## CaLa2Ga3 (P4/mmm), -2.4% uniaxial strain along [001]
hybrid DFT (HSE06) results
calculated energy band gap: 0.0 eV

## rhombohedral AlRhF₆ (R3̄), +3% uniaxial strain along [1-100], other dimensions held
GLLB-SC results
calculated energy band gap: 3.5 eV